First-principles data

LAK predicts that NSc6Sn2 (Fm-3m, cubic) has an E_f of -0.78 eV/atom.

HSE06 gives C2V2Zr (R-3m, rhombohedral) an E_f of -0.66 eV/atom.

AM05 predicts that Mg2Rh (P-3m1) has an E_f of -0.27 eV/atom.

HSE06 gives AgGa2AsSe2 (I-4m2) (remark: doubtful: it includes the strain energy of another functional's geometry) an E_f of -0.52 eV/atom.